Computed values

| Crystal | Space group | Theory | Calculated energy gap [eV] |
|---|---|---|---|
| ZrTiPbS2 | Cmcm | optB88-vdW | 0.00 |